DFT results

At the HSE06 level, the (110) surface of Ruddlesden-Popper Sr2TiO4 (I4/mmm) (ending in half a plane of O over Sr2TiO2, from the bulk band edges) shows an ionization energy of 6.50 eV.
According to r²SCAN+U, a (11-20) slab of trigonal InAlVF$_{6}$ (P312, trigonal) (outermost layer F, subsurface F and F, from the bulk band edges) has an ionization energy of 4.67 eV.